With r2SCAN+rVV10, we obtain for Be₂ZrHf₃Ge₂Te₂ (space group P6̄m2) a bulk modulus of 126 GPa. Calculations on calcite-type GaBO₃ (temperature: 300) with HSE yield a lattice part of the thermal conductivity parallel to c at 300 K (Boltzmann transport theory, HSE06 hybrid DFT) of 15.89 W m-1 K-1. With HSE, we obtain for RbTlCdSe3 (space group Cmcm) a calculated smallest direct gap of 0.85 eV. With r²SCAN, we obtain for Cu6Zn6Al (space group I4/mmm) a bulk modulus of 131 GPa. With r2SCAN+rVV10, we obtain for NdAsSe (space group Pnma) a ρ_calc of 6.84 g cm⁻³, a ΔE vs. competing phases of -85 meV per atom and a N(EF) of 0.00 per eV per atom. Calculations on Bi₂SnMg₄Ca (space group P6₃/mmc) with r²SCAN yield a r2SCAN Boltzmann-transport lattice thermal conductivity κl along the best-conducting direction at 300 K of 3.35 W m-1 K-1. Calculations on Cu2Ag6Zn3Si2 (space group I-43m) with r²SCAN yield a rigidity modulus of 39 GPa and a modulus of elasticity of 105 GPa. Calculations on SrGe₂O₅ (space group Cmce) with r²SCAN yield a ΔHf of -2.24 eV per atom. With r²SCAN, we obtain for Hf₂GeSiTe₂ (space group P4̄m2) a rigidity modulus of 33 GPa and a modulus of elasticity of 78 GPa. Calculations on BiGa₂NaKSb₇ (space group Pmn2₁) with r²SCAN yield a ρ_calc of 5.35 g cm⁻³, a ΔE vs. competing phases of 20 meV per atom and an atomization energy per atom of 2.57 eV per atom. With HSE, we obtain for Al₆C₅ (space group R3̄c) a net magnetic moment μ of 0.00 μ_B/atom. Calculations on Ir₇Os₈Li₆ (space group R3̄m) (no spin) with r²SCAN yield a volume per atom of 13.8 Å^3/atom. With r²SCAN, we obtain for BiCaNa (space group F4̄3m) a ρ_calc of 4.31 g cm⁻³, a ΔE vs. competing phases of 12 meV per atom and an atomization energy per atom of 2.64 eV per atom. Calculations on Sn₂CuIrHf₂ (space group P4̄m2) with HSE yield a calculated energy gap of 0.32 eV. With r2SCAN+rVV10, we obtain for PrLaTe₂ (space group R3̄m) a volume per atom of 33.1 Å^3/atom. With r²SCAN, we obtain for AgCuBa (space group P6̄m2) a ρ_calc of 6.26 g cm⁻³, a ΔE vs. competing phases of 52 meV per atom, an atomization energy per atom of 3.06 eV per atom and a N(EF) of 0.38 per eV per atom. With r²SCAN, we obtain for ZnB2S4 (space group I-4) a net magnetic moment μ of 0.00 μ_B/atom. Calculations on AlIn₂Li₂Ge₂As (space group Imm2) (gap: own, wavelength: 365, period: 100, width: 30, height: 150) with r2SCAN, with independent particles yield a refractive index n of the film at 365 nm of 3.95 and a thin-film extinction coefficient (k) at λ = 365 nm of 2.77. With HSE, we obtain for CsAsCl₂F₂ (space group Cmcm) a calculated smallest direct gap of 5.54 eV and a ρ_calc of 2.48 g cm⁻³. Calculations on Ta₂HfMg₃Nd₂La₂Ba₂O₁₈ (space group P2₁/c) with HSE (remark: 4f levels left out) yield a calculated smallest direct gap of 5.78 eV. Calculations on Ra2ZrTiO6 (space group Fm-3m) with HSE yield a calculated energy gap of 3.88 eV. With r²SCAN, we obtain for Si₁₆C₁₅N (space group I4̄3m) a bulk modulus of 229 GPa. With a switching path (energies and Berry phases in r2SCAN), we obtain for V₂Nb₃Al₁₀Li₅N₂₀ (space group P2₁) a theoretical polarization switching field of 22.2 MV/cm. Calculations on Po₂Te₃ (space group R3̄m) (start: r²SCAN) with G0W0 from r2SCAN yield a G0W0 electron lifetime at 2 eV of 5.3 fs, a G₀W₀ IMFP for 2 eV electrons of 5.3 nm, an inelastic lifetime τ of 2 eV holes in the G0W0 approximation of 5.7 fs, a hot-hole inelastic mean free path λh at 2 eV from one-shot GW of 8.6 nm and a G₀W₀ IMFP for 5 eV electrons of 6.0 nm.